Simulation summary

Task: estimate the DFT-HSE06 result for Ti₂SiGe (space group Amm2) (remark: doubtful: it includes the strain energy of another functional's geometry).
Answer: formation energy -0.72 eV/atom

Q: What does optB88-vdW give for PdAu2Sn4 (space group R-3m) (+2% uniaxial strain along [0001])?
A: The density of states within about 0.2 eV of the Fermi level is 0.447 states/eV per atom, the energy relative to the unstrained cell is 0.821 meV/atom and the uniaxial stress, positive in tension is 0.629 GPa.